Computed values

an O vacancy near the interface of SiO2 on the polar faces of GaN, 1.2 Å into the amorphous SiO2 from interface 1, the Ga face, (0001), of GaN against SiO2 by r²SCAN (remark: one site in one model; the same calculation in HSE06 missed its lab check) → ε(+2/0) − E_VBM, GaN 1.67 eV
(V_N + 2H) defect near the interface of Al2SiO5 with the GaN(0001) substrate, 1.5 Å deep in GaN, interface 1, Ga-face (0001) GaN/Al2SiO5 by r²SCAN (remark: one site in one model; a metastable level in HSE06; the defect moves or rebonds away from this site; includes a wider rearrangement of the stack; the same calculation in HSE06 missed its lab check) → ε(+3/+2) − E_VBM, GaN 1.81 eV
F on N's site with added H near the interface of Si3N4 on the polar faces of GaN, 3.2 Å deep in GaN, interface 1, Ga-face (0001) GaN/Si3N4 by r²SCAN (remark: one site in one model; its depth differs with its charge; the same calculation in HSE06 missed its lab check) → ε(+3/+1) − E_VBM, GaN 0.70 eV
Al2O3/GaN(0001) with N_O near the interface, interface 1: amorphous Al2O3 on the (0001) Ga-terminated face of GaN, site 1.1 Å into the Al2O3, bonded to 2 Al + 1 Ga by HISS (remark: one site in one model; a metastable level in HSE06; includes a wider rearrangement of the stack; its depth differs with its charge; the same calculation in HSE06 missed its lab check) → ε(+2/+1) − E_VBM, GaN 1.42 eV